* L12 ScPt3 (Pm-3m), Y substituting for Sc, 1 in 8: PBE unit cell dimension a 4.016 Å, average bond length at the dopant site (12 nearest neighbors) 2.884 Å, relative change in mean atomic volume 1.158 %